Compound, Symmetry, Case, Theory, Remark, Result
WNi, P4/mmm, -0.8% biaxial strain in the (001) plane, r2SCAN, -, lowest optical phonon at the zone centre (negative if imaginary) 173.8 cm⁻¹
Sc₂AlN₃, "P4/mmm, tetragonal", -, LDA, doubtful: it includes the strain energy of another functional's geometry, formation energy -2.0 eV per atom
NbWS₃Te, "Pm, monoclinic", -, r2SCAN+rVV10, doubtful, density of states within about 0.4 eV of the Fermi level 0.470 states/eV per atom
Pb4Al2TaNbO12, I4/mmm, -, MACE-MPA-0 (machine-learned potential), -, bulk modulus 168 GPa